Computed values

formula	symmetry	case	method	remark	result
(1 0 0) Nb1 O4 V1 surface	I4̄m2	slab thickness = 3.9 Å	PBEsol	-	net magnetic moment 0.28 μB/atom
As2 Cs2 Si1	Ibam	neutral Li at an interstitial site (Liᵢ), 30-atom supercell, elemental reference states	PBEsol	-	formation energy 0.79 eV
Mo1 S4 W1	-	free-standing 2D crystal	PBE	-	mean distance to the nearest neighbour 2.414 Å; height between the outermost atoms 3.135 Å; lattice constant a 3.185 Å; lattice constant b 5.517 Å; mean distance from S to its 3 nearest neighbours 2.416 Å
(112̄0) Ge1 S1 Se1 Sn1 surface	R3m	slab thickness = 4.0 Å	r2SCAN	-	surface energy 0.17 J/m2
Al1 In1 P1 Sb1	R3m	-	PBE	-	lattice constant a 4.312 Å; lattice constant c 21.00 Å
Au3 Mg2	P3̄m1	-	PBE	-	density of states within about 0.4 eV of the Fermi level 0.339 states/eV per atom
As1 Ga2 In2 N3	Cm	-	LAK	-	density of states within about 0.4 eV of the Fermi level 0.099 states/eV per atom
rock-salt ZrN	Fm-3m	neutral H interstitial, 32-atom cell, Zr-rich	PET-OMat-S (machine-learned potential)	-	formation energy 1.35 eV
(0 0 1) Ag2 Al3 surface	C2/m	slab thickness = 5.0 Å	r2SCAN	-	density of states within about 0.2 eV of the Fermi level 0.420 states/eV per atom
BaSrTi2O6	R3m	neutral Sr interstitial, 30-atom cell, from the pure elements	MACE-MPA-0+D3(BJ) (machine-learned potential)	-	formation energy 4.49 eV
(112̄0) Ge2 Si1 Sn1 surface	R3m	4.1 Å film with H-terminated surfaces	PBEsol	-	calculated band gap 1.83 eV
In1 N3 Sc1 Y1	Imm2	neutral antisite Sc on the Y sublattice (Sc_Y), 30-atom supercell, elemental reference states	PET-OMat-S (machine-learned potential)	-	formation energy -0.24 eV
BaHCl (barium hydride chloride)	P4/nmm	(1 0 0) surface plane, slab thickness = 11.1 Å	PBE+D3	doubtful: it includes the strain energy of another functional's geometry	surface energy 0.59 J/m2
(1 0 0) Cd1 Hg4 Te5 surface	I4̄m2	slab thickness = 9.4 Å	Stillinger-Weber (force field)	-	surface energy 0.46 J/m2
(0 0 1) C3 Ta2 Zr1 surface	Immm	slab thickness = 9.6 Å	PBE	-	surface energy 3.66 J/m2
Ge7 Si1	P4̄3m	C substituting for Ge (C_Ge) (next to 4 Ge), 1/56 substitution	r²SCAN0	-	calculated widest gap near the Fermi level 1.241 eV; calculated gap between filled and empty levels 1.241 eV